Computed values

Compound & System & Theory & Remark & Shortest bond length Ga-O [Å] & Longest bond length Ga-O [Å] & Bond length Ga-O (to the adsorbate) [Å] \\
\hline
bare a-InGaZnO$_{4}$ & surface Ga atom (bonded to 3 O, and to O of the adsorbate; 2.0 Å below the adsorbate-free surface's top heavy atom) beside intact adsorbed CO2, θ = 0.86 nm⁻² & r2SCAN+rVV10 & one small patch, and a learned potential made the glass; a bond of the surface opens & 1.79 & 1.89 & 1.85 \\